{"formula": "Al₈Zn₃CdS₁₆", "sg": "R3m, No. 160", "xc": "r²SCAN", "centre of gravity of the occupied S 3p states with respect to the top of the valence band [eV]": -2.42}
{"formula": "CsNa3Tl2I6", "sg": "C2/m", "xc": "r2SCAN+rVV10", "centre of gravity of the occupied I 5p states with respect to the top of the valence band [eV]": -1.36}
{"formula": "GeSeCl₂", "sg": "Pnna, No. 52", "xc": "r2SCAN+rVV10", "centre of gravity of the occupied Cl 3p states with respect to the top of the valence band [eV]": -2.56}
{"formula": "HgPbCa₂Cl₈", "sg": "P2/m, No. 10", "xc": "r2SCAN+rVV10", "centre of gravity of the occupied Cl 3p states with respect to the top of the valence band [eV]": -1.79}